Calculations on XeF2 adsorbed on a free-standing hexagonal BN monolayer (coverage 0.74 × 10¹⁴ cm⁻², molecular state) with r2SCAN+rVV10 (remark: at best metastable, as a reacted form is lower in r2SCAN+rVV10) yield a deformation energy of the surface of 0.00 eV, a deformation energy of the adsorbate of 0.00 eV, an interaction energy of the deformed adsorbate and surface of -0.27 eV, a nonlocal dispersion term of the adsorption energy of -0.17 eV, a zero-point energy change on adsorption of 0.01 eV and a highest harmonic wavenumber of the adsorbate of 538 cm-1.